{"compound": "the reaction Ru(PhEt)(chd)* → Ru(chd)* + PhEt* on Ru(0001) precovered with 7.5 CO per nm²", "system": "1.59 nm² cell, PhEt: ethylbenzene, chd: 1,3-cyclohexadiene", "method": "optB88-vdW//rev-vdW-DF2", "remark": "the same calculation in rev-vdW-DF2 missed its lab check on clean surfaces' barriers; any barrier to entering the layer is left out; DFT didn't follow the whole path; the saddle is mainly another motion than the bond's breaking", "ETS − E(gas-phase reactant) [eV]": -0.54}
{"compound": "the reaction BH3* + I* → BH2* + HI* on Mo(110) precovered with 6.2 I per nm²", "system": "1.12 nm² cell", "method": "harmonic transition-state theory on rev-vdW-DF2", "remark": "this method missed its lab check on clean surfaces' barriers; the barrier may be too high, as the path starts above the reactants' lowest state", "log10(kf/s⁻¹) at 200 °C, per site at unit coverages": -7.1, "log10(kf/s⁻¹) at 300 °C, per site at unit coverages": -3.3, "log10(kf/s⁻¹) at 400 °C, per site at unit coverages": -0.7, "log10 of the reverse rate constant in s⁻¹ at 300 °C, per site at unit coverages": 10.5}
{"compound": "Sn", "space_group": "I41/amd", "system": "white-tin-type structure, in tension along [001], other stresses relaxed", "method": "DFT (r2SCAN)", "true stress σ at a tensile strain of 1% [GPa]": 0.70, "true stress σ at a tensile strain of 2.5% [GPa]": 1.56}
{"compound": "Si0.25Ge0.75(001)-2×1 (clean)", "system": "band of the umbrella of CH3 bonded to Si (one mode per cell) at the reacting site after the step SiH3CH3(g) → SiH2CH3* + H* (at the two atoms of one dimer (bare Si and bare Si)), lateral cell size 2.5 nm²", "method": "r2SCAN+rVV10", "remark": "the product may have lower forms", "harmonic vibrational wavenumber ν̃ [cm⁻¹]": 1262, "ν̃_harm with H replaced by ²H [cm⁻¹]": 990}
{"compound": "amorphous indium zinc oxide with an atomic In:Zn ratio of 2:1", "system": "O atom (bonded to 2 In and 2 Zn; 3.53 Å from the defect) at an O vacancy holding one H (charge +1; as H on metal; the missing O was bonded to 4 In; nearest metals In at 2.1 Å, In at 2.2 Å, In at 2.4 Å, In at 2.8 Å and Zn at 3.7 Å)", "method": "HSE06 on r2SCAN geometries", "remark": "such values missed their lab check; a learned potential made the glass; the structure isn't a minimum in HSE06", "nuclear quadrupole coupling constant C_Q of ¹⁷O [MHz]": -2.21}
{"compound": "α-cristobalite SiO2(101) with 4.9 single silanols per nm²", "system": "O atom (in a molecule with no bond to the surface; bonded to H and C; accepting 2 H bonds from O, donating an H bond to O) of intact adsorbed tBuOH, coverage 0.61 per nm²", "method": "r2SCAN ΔSCF on r2SCAN+rVV10 geometries", "remark": "its lab check passed, but had no case like this", "BE(O 1s) relative to E_vac of the surface prior to adsorption (single-line experimental calibration) [eV]": 538.44, "O 1s binding energy shift relative to the substrate peak [eV]": 0.47, "initial-state O 1s chemical shift referenced to the substrate signal [eV]": 0.44, "relaxation contribution to the O 1s chemical shift with respect to the substrate peak [eV]": 0.03}
{"compound": "transition state for F diffusion into Ni/Si-terminated NiSi(111)", "system": "axes b < a < c, the most weakly bound atom of an adsorbed layer of 5.2 F atoms/nm² (4 per cell), with the others left on the surface, between its most stable site on the surface and that up to 2.15 Å deep", "method": "rev-vdW-DF2", "remark": "a whole plane shifted sideways, so it may depend on the slab's size; the saddle leads to a state with another adatom moved", "lower of the two F vibrational frequencies perpendicular to the path (host atoms fixed) [cm⁻¹]": 215, "higher of the two F vibrational frequencies perpendicular to the path (host atoms fixed) [cm⁻¹]": 535}
{"compound": "polar Pca2₁ phase of ZrO2 with 12.5 cat.% Ce", "system": "(111)-oriented film at -2% biaxial strain, single Zr28Ce4O64 special quasirandom structure, lowest unconstrained polarization-switching path found for 32 formula units", "method": "r2SCAN+rVV10", "saddle-point volume per cation site [Å3]": 34.40, "calculated VBM–CBM gap (at the transition state) [eV]": 2.45}
{"compound": "pre-reaction complex of the gas-phase protolysis Zn(C2H5)(OH) + H2O → Zn(OH)2 + C2H6", "system": "singlet spin state", "method": "PBE0-D3(BJ)//ωB97X-D3(BJ)", "remark": "not checked against measurements", "H − H(separated reactants) at 298 K [kJ mol⁻¹]": -42.3}
{"compound": "hexagonal GaN", "system": "Fe interstitial (Fe_i), q = +1, S = 3/2, without phonon–carrier scattering, orientational average", "method": "HSE06 (partly with r2SCAN force constants) + T-matrix and Boltzmann transport", "remark": "the same calculation in r2SCAN missed its lab check on dopants that give free carriers; the defect's scattering is probably a little low; leaves out scattering by the defect's spin or reorientation", "defect concentration for a 10% reduction in lattice thermal conductivity at 300 K [per cm³]": 6.1e+18, "defect concentration for a 50% reduction in lattice thermal conductivity at 300 K [per cm³]": 8.8e+19}
{"compound": "wurtzite ZnO", "space_group": "P63mc", "system": "substitutional B impurity at the O site (B_O), charge state +3, off-site B (interstitial–vacancy-like), free-carrier scattering neglected, defect concentration 1×10²⁰ cm⁻³, directionally averaged", "method": "PBEsol (partly with r2SCAN force constants) + T-matrix and Boltzmann transport", "remark": "the same calculation in r2SCAN missed its lab check on dopants that give free carriers; the defect's scattering is probably a little low; from a small supercell, whose images affect the defect strongly; the force constants are rough", "lattice thermal conductivity κL at 300 K including only the force-constant perturbation of the defect [W/m-K]": 18.3}
{"compound": "melt-quenched amorphous InGaZnO4 (quench rate 270 K/ps)", "system": "In atom (with a share of the trapped electrons; neighbours O at 2.14, 2.24, 2.25 and 2.29 Å; nearest metal Ga at 2.77 Å; 2.11 Å from the defect) at an O vacancy holding one H (charge -1; as H on metal; the missing O was bonded to 1 In, 1 Ga and 2 Zn; nearest metals Ga at 1.7 Å, Zn at 1.9 Å, In at 2.1 Å, Zn at 2.2 Å and Zn at 3.4 Å)", "method": "DFT (r2SCAN)", "remark": "a learned potential made the glass; metals trap two of the electrons, and in HSE06 such forms are almost never as stable as charge +1", "increase in s-electron count within the atomic sphere relative to the same atom without the defect": 0.11}
{"compound": "diamond(100)-(2×1), with one H on each dimer atom, after replacing 1.0 H per nm² by F", "system": "lateral cell area of 1.01 nm²", "method": "r2SCAN+rVV10", "remark": "from a provisional projection", "ICOHP_avg,before of retained C–C back bonds for surface C that ends up bonded to 1 added F [eV]": -10.07, "mean ICOHP of the intact C–C back bonds after modification, for surface C bonded to 1 added F [eV]": -10.38}
{"compound": "amorphous Ga-Zn oxide (Ga:Zn = 5:1)", "system": "O atom (of a hydroxyl; neighbours Ga at 1.91 Å (which has 4 O), Ga at 1.94 Å (5 O); H at 0.970 Å; 0.97 Å from the defect) at interstitial H (charge +1; as a hydroxyl; nearest metals Ga at 2.4 Å, Ga at 2.5 Å, Ga at 2.9 Å, Ga at 3.0 Å and Ga at 3.0 Å), 1 eV broadening, energy scale calibrated to ZnO's measured peak", "method": "r2SCAN with half a core hole", "remark": "not checked against measurements; a learned potential made the glass", "peak absorption cross section at the oxygen K edge (1st peak out of 2) [Mb]": 1.39, "O K-edge absorption cross section at the 2nd of 2 peaks [Mb]": 0.92}
{"compound": "amorphous In-Zn oxide (In:Zn = 1:2)", "system": "In atom (with a share of the trapped electrons; neighbours O at 2.11, 2.25 and 2.30 Å; nearest metal Zn at 2.88 Å; 2.44 Å from the defect) at interstitial H (charge -1; as a hydroxyl; nearest metals Zn at 2.3 Å, In at 2.4 Å, Zn at 2.5 Å, Zn at 2.6 Å and In at 3.1 Å)", "method": "HSE06 on r2SCAN geometries", "remark": "such values missed their lab check, which had only other elements; a learned potential made the glass; it may ionize in a larger cell; metals trap two of the electrons, and in HSE06 such forms are almost never as stable as charge +1; includes a lasting rearrangement of the glass", "C_Q(¹¹⁵In) [MHz]": -286, "asymmetry parameter η of the electric field gradient tensor": 0.58}
{"compound": "monoclinic ZrO2(-111) hydroxylated to 4.5 bridged OH groups/nm²", "system": "N atom (in C4H12N2Zr; bonded to 2 C and Zr, and to Zr of the surface) of the adsorbed product of the step O-H* + O-Zr(NMe2)3* → (O)2Zr(NMe2)2* + HNMe2 (earlier: Zr(NMe2)4 binds at O-H and loses NMe2 as HNMe2), areal coverage of 0.75 per square nanometer", "method": "HSE06 ΔSCF on r2SCAN+rVV10 geometries", "remark": "not checked against measurements; the product may have lower forms", "N 1s BE shift vs. N bonded to 2 C and Zr in TDMAZ vapor [eV]": -0.27}
{"compound": "Ag segregated to the Σ3 (112)[1-10] coherent twin STGB in body-centred cubic W", "system": "substituted for W, areal solute concentration 2.71 atoms/nm²", "method": "DFT (r2SCAN)", "min. Ag-W interatomic distance, d_min [angstrom]": 2.72, "net Bader charge of the Ag solute atom [e]": -0.53, "expansion normal to the boundary relative to the clean boundary [angstrom]": 0.01}
{"compound": "diamond cubic Si", "space_group": "Fd-3m", "system": "Zn on Si's site next to interstitial Cr, charge -1, spin 5/2, about C3v symmetry, nucleus: Si with 4 Si at 2.32 to 2.41 Å and 1 Cr at 2.51 Å, 2.51 Å from the atom with the most spin, mean of 3 alike", "method": "DD-PBE0 on HSE06 geometries", "remark": "the isotropic part lacks core polarization", "isotropic HFCC of ²⁹Si [MHz]": 8.50, "anisotropic HF interaction constant b for ²⁹Si (defined by A∥ = a + 2b) [MHz]": 0.89}
{"compound": "bare (110) face of GaAs", "system": "F atom (in F5W; bonded to W; F-W 1.87 Å) of the adsorbed product of the step WF6 → WF5* + F*, areal coverage of 0.74 per square nanometer", "method": "r2SCAN ΔSCF on r2SCAN+rVV10 geometries", "remark": "not checked against measurements; the product may have lower forms", "initial-state contribution to the fluorine 1s chemical shift from fluorine bonded to tungsten in WF6 vapour [eV]": -1.23}
{"compound": "[Pb(C5H7O2)(OH)] (solvent: water)", "system": "trigonal pyramidal, singlet, ligand bound by 2 carbonyl O; ligand, in any protonation state: acetylacetonate", "method": "ωB97M-V/SMD//B3LYP-D4 with 12 explicit outer waters", "net IAO charge on the outer-sphere waters [e]": -0.30}
{"compound": "amorphous indium zinc oxide with an atomic In:Zn ratio of 5:1", "system": "O atom (bonded to 3 In; 3.28 Å from the defect) at an O vacancy holding one H (charge +1; as H on metal; the missing O was bonded to 4 In; nearest metals In at 2.0 Å, In at 2.4 Å, In at 2.5 Å, In at 2.7 Å and Zn at 3.1 Å)", "method": "DFT (r2SCAN)", "remark": "such values missed their lab check; a learned potential made the glass", "nuclear quadrupole coupling constant C_Q of ¹⁷O [MHz]": 5.03, "asymmetry parameter η of the electric field gradient tensor": 0.71}
{"compound": "the gas-phase ligand exchange HfH3F + AlH3 → HfH4 + AlH2F", "method": "r2SCAN-D4//ωB97X-D3(BJ)", "remark": "not checked against measurements", "enthalpy change of the reaction at 298 K [kJ mol⁻¹]": 69.8}
{"compound": "cubic AuAl2", "space_group": "Fm-3m", "system": "substitutional Sc impurity at the Al site (Sc_Al)", "method": "optB86b-vdW on r2SCAN geometries", "remark": "not checked against measurements", "heat of solution of scandium (references: bulk Sc and bulk Al) [eV]": -0.16}
{"compound": "reaction Ir(C2H4)2(acac)* → Ir(C2H4)(acac)* + C2H4* on Ir(111) precovered with 6.2 CH3 per nm²", "system": "1.61 nm² cell, acac: acetylacetonate", "method": "RPBE//rev-vdW-DF2", "remark": "a lower path may have been missed; no saddle was found on the path", "top of the proposed energy profile, with the gas-phase reactant as the zero of energy [eV]": 4.93}